Calculated properties

Compound  Space group  Functional  Result
TaNbAgS4  P3m1  MS-PBEl  calculated bandgap energy 0.00 eV
Au8 Ga2 Mg1  #12  HSE  mean density of states in a window of roughly ±0.4 eV centred on EF 0.211 states/eV per atom